Mn1 Ni6 Sn1 (P-6m2) by r2SCAN -> N(E_F) with SOC 0.87 per eV per atom
Ni1 Rh4 (Immm) by r2SCAN -> ħω_p (intraband, unscreened) 6.50 eV, minimum principal-axis bare plasma energy ħω_p,min 5.90 eV, lowest plasmon energy 9.07 eV, −ε_1/ε_2 at 633 nm 1.1, solar absorptance α_s (opaque) 18 %, fraction of daylight transmitted by a 10-nm-thick film 11 %
La1 Sb4 Y3 (Cmmm) by r²SCAN+rVV10 -> minimum yttrium–antimony bond distance d_min 3.08 Å, minimum lanthanum–antimony bond distance d_min 3.19 Å
C22H36MnN6O12 (P-1) by r²SCAN+rVV10 -> C44 8.8 GPa, C55 5.9 GPa, C66 4.6 GPa, C14 0.0 GPa, C15 -0.7 GPa, C16 -0.2 GPa
Al1 Ir2 Mg2 (P4/mbm) by r2SCAN -> magnitude of the Al quadrupole coupling constant 23.4 MHz, maximum aluminum nuclear quadrupole resonance (NQR) frequency 7.02 MHz
Ag1 B1 Ir1 (Fdd2) by r2SCAN -> ρλ along the worst axis 48.5 ×10⁻¹⁶ Ω m²
Cr1 Rh2 Si1 (I4/mmm) by r2SCAN -> interband contribution to ε_2 at 0.5 eV 18, interband contribution to ε_2 at 0.75 eV 9.6, interband contribution to ε_2 at 1 eV 10, interband contribution to ε_2 at 1.25 eV 28, interband contribution to ε_2 at 1.5 eV 38, interband contribution to ε_2 at 2 eV 39
C18H12N6NiS4 (P-1) by r²SCAN+rVV10 -> Ni 3d electron count per atom (filled states) 8.7, mean energy of the filled nickel 3d states measured from the valence band edge -1.91 eV, C 2p electron count per atom (filled states) 2.4, mean energy of the filled carbon 2p states measured from the valence band edge -6.32 eV, N 2p electron count per atom (filled states) 3.3, mean energy of the filled nitrogen 2p states measured from the valence band edge -5.48 eV
Eu1 Os1 Rh1 Si2 (I-4m2) by r2SCAN -> electric field gradient V_zz at Eu -14.8 ×10²¹ V/m², η_Q(Eu) 0.00, magnitude of the Eu quadrupole coupling constant 323 MHz, maximum europium nuclear quadrupole resonance (NQR) frequency 96.9 MHz, electric field gradient V_zz at Rh 4.85 ×10²¹ V/m², η_Q(Rh) 0.00
Cu1 In4 Pd2 (R-3m) by r2SCAN -> minimum palladium–copper bond distance d_min 2.57 Å, minimum palladium–indium bond distance d_min 2.70 Å, minimum copper–indium bond distance d_min 2.77 Å
B3 Ge1 O7 Rb1 (Pna2_1) by r2SCAN -> mean net atomic charge of Rb from Bader analysis 0.91 e, mean net atomic charge of Ge from Bader analysis 2.52 e, mean net atomic charge of B from Bader analysis 2.43 e, mean net atomic charge of O from Bader analysis -1.53 e
Ge1 La1 O6 Sb1 (P312) by r2SCAN -> La 5d electron count per atom (filled states) 1.0, mean energy of the filled lanthanum 5d states measured from the valence band edge -2.34 eV, La 4f electron count per atom (filled states) 0.2, mean energy of the filled lanthanum 4f states measured from the valence band edge -1.24 eV, Ge 4s electron count per atom (filled states) 0.6, mean energy of the filled germanium 4s states measured from the valence band edge -6.84 eV
YHf2ZrN4 (Imma) by r2SCAN -> ρλ along the worst axis 12.5 ×10⁻¹⁶ Ω m²
Mo1 Pt1 Zr2 (P4/mmm) by r2SCAN -> formation energy from the elements -0.62 eV atom⁻¹
Br4 Cs2 F2 Zr1 (C2/m) by r²SCAN+rVV10 -> calculated direct gap E_g^dir 3.40 eV
Zr5AuSb3 (P63/mcm) by r2SCAN -> V/N 21.5 Å^3/atom